crystal & space group & system & method & remark & result \\
\hline
AuAl & P21/m & stoichiometric crystal, cell with β = 92° & PBEsol + transition-state theory with r2SCAN vibrations & the same calculation in r2SCAN missed its lab check on diffusion in compounds; a lower path may exist & Arrhenius activation energy at 300 °C of the net-transport (not tracer) diffusivity of whole formula units (across (100)) 2.24 eV; log10 of the net-transport (not tracer) diffusivity of whole formula units in cm²/s at 100 °C (across (100)) -30.7; log10 of the net-transport (not tracer) diffusivity of whole formula units in cm²/s at 300 °C (across (100)) -20.2; log10 of the net-transport (not tracer) diffusivity of whole formula units in cm²/s at 400 °C (across (100)) -17.2 \\
pentatungsten trisilicide & No. 140 & Si-rich by 0.2 at.% & PBEsol + transition-state theory with r2SCAN vibrations & the same calculation in r2SCAN missed its lab check on diffusion in compounds; leaves out a mechanism that could be faster; a lower path may exist & E$_{a}$ of the formula-unit net-transport diffusivity (not tracer) at 300 °C, ∥ c 2.82 eV; log10 D$_{c}$ of whole formula units (D$_{c}$ in cm²/s, net transport along c, not tracer) at 100 °C -41.0; log10 D$_{c}$ of whole formula units (D$_{c}$ in cm²/s, net transport along c, not tracer) at 300 °C -27.7; log10 D$_{c}$ of whole formula units (D$_{c}$ in cm²/s, net transport along c, not tracer) at 400 °C -24.1 \\
CuAl & C2/m & 0.2 at.% excess Al, cell with β = 125° & PBEsol + transition-state theory with r2SCAN vibrations & the same calculation in r2SCAN missed its lab check on diffusion in compounds; leaves out a mechanism that could be faster; a lower path may exist & E$_{a}$ of the formula-unit net-transport diffusivity (not tracer) at 300 °C, ∥ a 1.66 eV; log10 D$_{a}$ of whole formula units (D$_{a}$ in cm²/s, net transport along a, not tracer) at 100 °C -23.8; log10 D$_{a}$ of whole formula units (D$_{a}$ in cm²/s, net transport along a, not tracer) at 300 °C -16.9; log10 D$_{a}$ of whole formula units (D$_{a}$ in cm²/s, net transport along a, not tracer) at 400 °C -14.6 \\
ditantalum silicide & No. 140 & Si-rich by 0.2 at.% & PBEsol + transition-state theory with r2SCAN vibrations & the same calculation in r2SCAN missed its lab check on diffusion in compounds; a lower path may exist & E$_{a}$ of the formula-unit net-transport diffusivity (not tracer) at 300 °C, ∥ c 4.59 eV; log10 D$_{c}$ of whole formula units (D$_{c}$ in cm²/s, net transport along c, not tracer) at 100 °C -66.2; log10 D$_{c}$ of whole formula units (D$_{c}$ in cm²/s, net transport along c, not tracer) at 300 °C -44.7; log10 D$_{c}$ of whole formula units (D$_{c}$ in cm²/s, net transport along c, not tracer) at 400 °C -38.7 \\